{"compound": "bilayer of α-In2Se3 (fourfold side up) on α-In2Se3 (fourfold side down) midway between AbBcA BaCcB and AbBcA CbAaC stacking", "system": "sites lettered from the bottom, anions in capitals, doped by two symmetric gates, carriers at 300 K, atoms held fixed", "method": "LDA", "remark": "not checked against measurements", "electronic free energy relative to AbBcA BaCcB stacking with 3×10¹³ electrons per cm² [meV per unit cell]": 24.74}
{"compound": "methyl-terminated amorphous SiO2 with residual OH (2.8 Si-CH3 and 1.4 OH per nm²), a model of SiOCH", "system": "reaction FC6H4NH2 → C6H5FN* + H* (by N-H scission, opening one of the surface's Si-O bonds), 1.45 nm² cell", "method": "rev-vdW-DF2//r2SCAN+rVV10", "remark": "r2SCAN+rVV10 missed its lab check on barriers; one patch of a glass that a learned potential made; the slab may have a lower form", "activation barrier from the adsorbed state [eV]": 1.53, "ΔE‡ relative to the separated reactants [eV]": 0.62}
{"compound": "gaseous Si(NEt2)(OMe)3", "system": "name: (diethylamino)trimethoxysilane", "method": "PBE0-D3(BJ)//ωB97X-D3(BJ)", "remark": "not checked against measurements", "vertical IE [eV]": 8.04, "adiabatic ionization potential [eV]": 7.37}
{"compound": "the gas-phase dissociative ionization e⁻ + Ga(OH2) → Ga + H2O⁺ + 2 e⁻", "method": "PBE0-D3(BJ)//ωB97X-D3(BJ)", "remark": "not checked against measurements", "thermodynamic energy threshold E_thr at 0 K [eV]": 12.62}
{"compound": "gaseous Mo(C6H6)2⁺", "system": "doublet, cation of: bis(benzene)molybdenum", "method": "ωB97X-D3(BJ)", "Hirshfeld charge q(Mo) [e]": 0.43, "Hirshfeld charge on each benzene ligand [e]": 0.29, "Hirshfeld ρ_s(Mo)": 0.85, "Hirshfeld spin population on each benzene ligand": 0.08}
{"compound": "amorphous HfO2 with 6.7 OH per nm²", "system": "reaction Ru(tmm)(CO)3 → Ru(tmm)(CO)2* + CO (Ru(tmm)(CO)3 = tricarbonyl(trimethylenemethane)ruthenium) at a full inhibitor layer of (dimethylamino)trimethylsilane (bound by SiMe3(NMe2) + H* → SiC3H9* + C2H7N; 2.5 per nm²), 1.19 nm² cell, gas at 10 Pa", "method": "transition-state theory on ωB97M-V//r2SCAN+rVV10", "remark": "not checked against measurements; a higher saddle may lie on the way; an unconfirmed saddle; one patch of a glass that a learned potential made; the separated products may be too high; with estimated vibrations", "log10 of the net turnover frequency in s⁻¹ at 150 °C, neglecting competing reactions": -26.7, "log10 of the net turnover frequency in s⁻¹ at 250 °C, neglecting competing reactions": -21.7, "log10 of the net turnover frequency in s⁻¹ at 350 °C, neglecting competing reactions": -18.3}
{"compound": "a-WO3 with 4.1 OH/nm² (W native oxide model)", "system": "reaction Ru(C6H6)(chd) → C12H13Ru* + H* (by C-H scission; Ru(C6H6)(chd) = (benzene)(1,3-cyclohexadiene)ruthenium), 1.46 nm² cell", "method": "optB88-vdW//r2SCAN+rVV10", "remark": "not checked against measurements; one patch of a glass that a learned potential made", "ΔE, separated reactants → adsorbed products [eV]": -0.18}
{"compound": "*MoOI → *MoO + *I over Mo(321)", "method": "r2SCAN+rVV10//rev-vdW-DF2", "remark": "the same calculation in rev-vdW-DF2 missed its lab check; an earlier saddle may be higher", "activation energy from the adsorbed reactant [eV]": 0.14}